DFT results

crystal & system & functional & shortest bond from adsorbate S to surface Ru [Å] \\
\hline
SO2 on clean RuAl(110) & molecular adsorption, coverage 1.00 nm⁻² & vdW-DF2 & 2.33 \\
SOCl2/Ru(0001), clean surface & coverage 0.99 per nm², reacted: split into SO (on Ru) and 2 × Cl (on Ru), 2 S-Cl bonds opened & vdW-DF2 & 2.40 \\